DFT results

compound; space group; system; method; volume [Å³/atom]
Cd5SeTe4; R3m, #160; -2.4% biaxial strain in the (0001) plane; PBEsol; 32.1